DFT results

We ran HSE06 on r2SCAN geometries on an O atom (bonded to 2 In, 1 Ga and 1 Zn; 2.95 Å from the defect) at an O vacancy holding one H (charge +1; as H on metal; the missing O was bonded to 2 In and 1 Ga; nearest metals Ga at 1.8 Å, In at 2.3 Å, In at 2.4 Å, Ga at 3.3 Å and Zn at 3.4 Å) in low-density a-InGaZnO₄ (ρ = 4.75 g/cm³) (remark: such values missed their lab check; a learned potential made the glass; the sign means little, as η is near 1) and found that its ¹⁷O C_Q is 2.64 MHz.